First-principles data

Task: estimate the DFT (PBEsol) result for MoPt2 (space group P6/mmm).
Answer: density of states within about 0.2 eV of the Fermi level 0.721 states/eV per atom and mean Fermi velocity 5.281 10⁵ m/s

Task: estimate the DFT (PBEsol) result for Zr6OsNi (space group I4/mmm).
Answer: density of states within about 0.2 eV of the Fermi level 0.947 states/eV per atom

Task: estimate the revTPSS result for tetragonal Ta2Ir (space group I4/mmm, #139).
Answer: density of states within about 0.2 eV of the Fermi level 0.941 states/eV per atom and mean Fermi velocity 3.796 10⁵ m/s

Task: estimate the DFT (r2SCAN) result for CsCuAs (space group C2/m) (-0.5% biaxial strain in the (100) plane).
Answer: density of states within about 0.2 eV of the Fermi level 0.620 states/eV per atom

Q: What does DFT (PBEsol) give for Ni3B2 (space group Immm) (-2% uniaxial strain along [001])?
A: The density of states within about 0.2 eV of the Fermi level is 0.429 states/eV per atom, the energy relative to the unstrained cell is 2.620 meV/atom and the uniaxial stress, positive in tension is -4.868 GPa.

Q: What does DFT-LDA give for Ag3Al5 (space group Cm) (+2% biaxial strain in the (001) plane, other dimensions held)?
A: The density of states within about 0.2 eV of the Fermi level is 0.289 states/eV per atom.

Q: What does DFT (PBEsol) give for monoclinic Zn2GeAs3 (space group Cm, #8) (at the lattice parameters of Zn2SnAs3) (remark: doubtful: it relaxed to a cell whose proportions differ from the given one's by over 8%)?
A: The density of states within about 0.2 eV of the Fermi level is 0.452 states/eV per atom.

Q: What does SCAN give for tetragonal FeNi6Ge (space group P4/mmm, #123) (uniaxial strain ε = +0.8% along [001])?
A: The density of states within about 0.2 eV of the Fermi level is 0.558 states/eV per atom, the spin polarisation near the Fermi level is -51.15 % and the largest spin moment on one atom is 3.211 μB.

Q: What does hybrid DFT (HSE06) give for monoclinic FePd4Ni4 (space group C2/m, #12) (-1% (100) biaxial strain)?
A: The density of states within about 0.2 eV of the Fermi level is 0.323 states/eV per atom, the spin polarisation near the Fermi level is -51.44 % and the largest spin moment on one atom is 3.676 μB.

Q: What does DFT (PBEsol) give for orthorhombic PdCuPSeS (space group Cmc21, #36) (at the lattice parameters of PdCuAsSeS)?
A: The density of states within about 0.2 eV of the Fermi level is 0.288 states/eV per atom.

Q: What does DFT (r2SCAN) give for tetragonal Pu2Pt2In (space group P4/mbm, #127) (remark: not the ground state)?
A: The density of states within about 0.2 eV of the Fermi level is 1.095 states/eV per atom, the spin polarisation near the Fermi level is 46.09 % and the largest spin moment on one atom is 4.763 μB.

Q: What does DFT-LDA give for tetragonal Co7Ir (space group P4/mmm, #123)?
A: The density of states within about 0.2 eV of the Fermi level is 1.537 states/eV per atom, the spin polarisation near the Fermi level is -63.67 % and the largest spin moment on one atom is 1.731 μB.

Q: What does DFT (r2SCAN) give for Zr5S4 (space group I4/m)?
A: The density of states within about 0.2 eV of the Fermi level is 0.695 states/eV per atom.

Q: What does DFT (r2SCAN) give for bcc Cs?
A: The density of states within about 0.2 eV of the Fermi level is 1.181 states/eV per atom, the mean Fermi velocity is 6.152 10⁵ m/s, the shear modulus (Hill average) is 0.65 GPa, the Young's modulus (Hill average) is 1.76 GPa, the elastic constant C11 is 2.17 GPa and the elastic constant C12 is 1.67 GPa.
Measurements on Cs (Im-3m) find a shear modulus of 0.67 GPa (bcc, 298 K, annealed), a Young's modulus of 1.75 GPa (298 K), a C11 of 2.47 GPa (bcc, single crystal, 78 K) and a C12 of 2.06 GPa (cubic, single crystal, 78 K).

Q: What does DFT (r2SCAN) give for rhombohedral Ga5N2PAs2 (space group R3m, #160) (-1.6% (0001) biaxial strain)?
A: The density of states within about 0.2 eV of the Fermi level is 0.055 states/eV per atom, the energy relative to the unstrained cell is 5.872 meV/atom and the mean in-plane stress, positive in tension is -3.397 GPa.

Task: estimate the BLYP result for RuCo (space group Pmma).
Answer: density of states within about 0.2 eV of the Fermi level 1.304 states/eV per atom, mean Fermi velocity 2.949 10⁵ m/s, spin polarisation near the Fermi level 12.17 % and largest spin moment on one atom 0.688 μB

Q: What does WC give for tetragonal UCoGa5 (space group P4/mmm, #123)?
A: The density of states within about 0.2 eV of the Fermi level is 0.653 states/eV per atom.

Task: estimate the LAK result for trigonal LaSrZn2Sn2 (space group P-3m1, #164).
Answer: density of states within about 0.2 eV of the Fermi level 0.360 states/eV per atom

Q: What does DFT (PBEsol) give for cubic W3Ir (space group Pm-3n, #223) (at the lattice parameters of V3Ir)?
A: The density of states within about 0.2 eV of the Fermi level is 0.759 states/eV per atom.

Q: What does LDA (VWN) give for orthorhombic YAg (space group Cmcm, #63)?
A: The density of states within about 0.2 eV of the Fermi level is 0.923 states/eV per atom and the mean Fermi velocity is 3.112 10⁵ m/s.

Task: estimate the SG4 result for trigonal La2NBr2 (space group P-3m1, #164).
Answer: density of states within about 0.2 eV of the Fermi level 0.380 states/eV per atom

Q: What does r2SCAN+SOC give for orthorhombic Ru3Pt (space group Imm2, #44)?
A: The density of states within about 0.2 eV of the Fermi level is 1.043 states/eV per atom and the mean Fermi velocity is 3.866 10⁵ m/s.

Q: What does DFT (r2SCAN) give for ScHfAu4 (space group C2/m) (+3% shear strain between [001] and [010])?
A: The density of states within about 0.2 eV of the Fermi level is 0.199 states/eV per atom, the energy relative to the unstrained cell is 5.348 meV/atom and the shear stress is 3.116 GPa.

Q: What does DFT (PBEsol) give for tetragonal CrAs (space group I41md, #109) (at the lattice parameters of VAs)?
A: The density of states within about 0.2 eV of the Fermi level is 0.932 states/eV per atom, the mean Fermi velocity is 1.421 10⁵ m/s, the spin polarisation near the Fermi level is 55.10 % and the largest spin moment on one atom is 1.011 μB.
Measurements on unstrained CrAs (MnP type, Pnma) find an ordered moment of 1.7 μB (for Cr).

Task: estimate the DFT (r2SCAN) result for orthorhombic Zr3Pt (space group Cmcm, #63).
Answer: density of states within about 0.2 eV of the Fermi level 0.994 states/eV per atom, shear modulus (Hill average) 35.37 GPa, Young's modulus (Hill average) 96.01 GPa, Poisson's ratio (Hill average) 0.357, longitudinal speed of sound in a polycrystal 4.177 km/s and transverse speed of sound in a polycrystal 1.969 km/s

Q: What does DFT-LDA give for hexagonal NbZnGa (space group P63/mmc, #194)?
A: The density of states within about 0.2 eV of the Fermi level is 0.796 states/eV per atom.

Q: What does DFT-LDA give for CdZnTe2 (space group Amm2)?
A: The density of states within about 0.2 eV of the Fermi level is 0.294 states/eV per atom and the mean Fermi velocity is 5.650 10⁵ m/s.

Q: What does MS0 give for cubic Li2ZnSn (space group F-43m, #216)?
A: The density of states within about 0.2 eV of the Fermi level is 0.107 states/eV per atom.

Q: What does DFT-LDA give for tetragonal MnAuLi (space group I4mm, #107)?
A: The density of states within about 0.2 eV of the Fermi level is 0.401 states/eV per atom, the mean Fermi velocity is 5.229 10⁵ m/s, the spin polarisation near the Fermi level is -27.69 % and the largest spin moment on one atom is 3.600 μB.

Q: What does DFT (r2SCAN) give for Hf2WAl2Ga (space group C2/m) (+4.5% shear strain between [001] and [010])?
A: The density of states within about 0.2 eV of the Fermi level is 0.552 states/eV per atom, the energy relative to the unstrained cell is 10.06 meV/atom and the shear stress is 4.148 GPa.

Q: What does MS1 give for orthorhombic Zr2CoSi2 (space group Immm, #71)?
A: The density of states within about 0.2 eV of the Fermi level is 0.547 states/eV per atom.

Task: estimate the hybrid DFT (HSE06) result for monoclinic PtPd3P (space group C2/m, #12).
Answer: density of states within about 0.2 eV of the Fermi level 0.274 states/eV per atom